Crystal; Space group; Method; Formation energy per atom [eV per atom]
CuHg3Al8; Pm-3m, No. 221; PET-OMat-S (machine-learned potential); 0.06